First-principles data

BaCO3 (R-3c), (10-14) surface
functional: r2SCAN+rVV10
surface energy σ: 0.25 J m-2

hexagonal HfV2 (P6_3/mmc, No. 194), (10-11)-oriented surface
functional: r²SCAN
surface energy σ: 2.20 J m-2

MgMo3N4 (P63mc), (20-21) surface
functional: GGA-PBEsol
surface energy σ: 2.17 J m-2

tetragonal Y2Pd5Si2 (P4/mmm, No. 123), (113)-oriented surface
functional: r²SCAN
surface energy σ: 1.54 J m-2

tetragonal ScVGe (P4/nmm, No. 129), (001)-oriented surface
functional: r²SCAN
surface energy σ: 1.08 J m-2

Laves phase Mg2Ir3Si, (0001)-oriented surface
functional: r²SCAN
surface energy σ: 1.78 J m-2

monoclinic Ca2Bi2O7 (C2/c, No. 15), (110)-oriented surface
functional: r²SCAN
remark: may be polar
surface energy σ: 1.02 J m-2

orthorhombic dibismuth trimolybdenum dodecaoxide (Pba2, No. 32), (100)-oriented surface
functional: r²SCAN
surface energy σ: 0.36 J m-2

tetragonal VCr2 (I4/mmm, No. 139), (105)-oriented surface
functional: r²SCAN
surface energy σ: 2.69 J m-2

tetragonal Sb2SiSe4 (P4_2/m, No. 84), (201)-oriented surface
functional: r2SCAN+rVV10
surface energy σ: 0.28 J m-2

tetragonal PbY2O2 (I4/mmm, No. 139), (101)-oriented surface
functional: r²SCAN
surface energy σ: 0.87 J m-2

tetragonal KLi4Ti4Ga6 (P4/mmm, No. 123), (001)-oriented surface
functional: r2SCAN+rVV10
surface energy σ: 0.24 J m-2

CaAl2O4 (P21/m), (101) surface
functional: r²SCAN
surface energy σ: 1.22 J m-2

tetragonal Sc2TaPd9 (P4/mmm, No. 123), (112)-oriented surface
functional: r²SCAN
surface energy σ: 1.94 J m-2

orthorhombic GeSeCl2 (Pna2_1, No. 33), (010)-oriented surface
functional: r²SCAN
surface energy σ: 0.03 J m-2

SrAl2Ge2 (P-3m1), (01-11) surface
functional: r²SCAN
surface energy σ: 0.58 J m-2